{"formula": "Ta2Au2In", "sg": "I4/mmm", "xc": "DFT (r2SCAN)", "DOS near EF (about ±0.2 eV) [states/eV per atom]": 0.801, "directionally averaged bare plasma frequency [eV]": 5.461, "ħω_p,ab [eV]": 5.972, "intraband plasma frequency ωp (E ∥ c) [eV]": 4.258, "direction-averaged resistivity scaling figure of merit (ρ0λ) [10⁻¹⁶ Ω m²]": 9.031, "basal-plane ρλ [10⁻¹⁶ Ω m²]": 7.661}
{"formula": "MgPd5", "sg": "Cmmm", "case": "+1.2% equibiaxial strain in (001)", "xc": "hybrid DFT (HSE06)", "DOS near EF (about ±0.2 eV) [states/eV per atom]": 0.615, "strain energy per atom [meV/atom]": 1.578, "mean biaxial stress (tension positive) [GPa]": 1.241}